DFT results

* orthorhombic B2 Ni1 W2 (Immm): HSE12s theoretical band gap 0.0 eV
* trigonal C1 Hf2 N4(11-20) surface (P-3m1), 5.3 Å thick: DFT-PBEsol theoretical band gap 1.5 eV
* tetragonal CeS2 (cerium disulfide) (P4/nmm), (100) surface, 4.0 Å thick: hybrid DFT (HSE06) theoretical band gap 2.3 eV
* orthorhombic SrZrSe3 (strontium zirconium selenide) (Pnma), (010) surface, 5.9 Å thick: N12 theoretical band gap 1.5 eV
* tetragonal Cl1 F1 Rb1(001) surface (I4/mmm), 9.2 Å thick: rSCAN theoretical band gap 3.6 eV
* Nb1 Si1 Ta1, (110) slab, approximately 9 Å in thickness, {112}-oriented in the parent tetragonal frame, zirconium in place of the outermost tantalum: hybrid DFT (HSE06) theoretical band gap 0.0 eV
* rhombohedral Mg4 Se1 Te3(11-20) surface (R3m), 11.2 Å thick: HSEsol theoretical band gap 3.2 eV
* Sc4CoNi3 (P4/mmm), (110) surface, 11.0 Å film: hybrid DFT (HSE06) theoretical band gap 0.0 eV
* CaBiO2Cl (P21/m): hybrid DFT (HSE06) theoretical band gap 4.7 eV
* tetragonal Pd1 Rh8 (I4/mmm): DFT-PBEsol theoretical band gap 0.0 eV
* orthorhombic Nb2 Pt1 Ta3 (Cmmm): DFT-PBEsol theoretical band gap 0.0 eV
* monoclinic C4 Ge5 Si1 (Cm): MS2 theoretical band gap 0.0 eV
* Sc2O (P-3m1), (11-20) surface, 8.0 Å film: DFT-PBEsol theoretical band gap 0.0 eV
* pyrite-type lithium superoxide(001) surface, 4.8 Å thick: HISS theoretical band gap 0.0 eV
* orthorhombic Mo1 N3 Y1 (Pmc21): HSE12s theoretical band gap 2.0 eV
* triclinic Br3 I5 O6 W4 (P1): rev-vdW-DF2 theoretical band gap 0.0 eV
* rhombohedral Ag1 Pt4(10-11) surface (R-3m), 7.2 Å thick: BEEF-vdW theoretical band gap 0.0 eV
* orthorhombic Cl4 Na2 Sn1 (Cmmm): hybrid DFT (HSE06) theoretical band gap 3.8 eV
* tetragonal Rh2 Sc1 Si1(100) surface (I4/mmm), 8.2 Å thick: hybrid DFT (HSE06) theoretical band gap 0.0 eV
* rhombohedral Cd1 In4 P4 Se1(11-20) surface (R3m), 8.4 Å thick: hybrid DFT (HSE06) theoretical band gap 1.9 eV
* Li2BaMg2Si2 (R-3m), (10-10) surface, 5.2 Å film: hybrid DFT (HSE06) theoretical band gap 0.0 eV
* tetragonal Ni1 Pt2(100) surface (I4/mmm), 6.8 Å thick: hybrid DFT (HSE06) theoretical band gap 0.0 eV
* monoclinic N2 O6 Pd1 (P21/c), two-dimensional structure, 2L: r2SCAN+rVV10 theoretical band gap 1.9 eV
* double perovskite Ca2CrSbO6(010) surface, 11.0 Å thick: hybrid DFT (HSE06) theoretical band gap 1.8 eV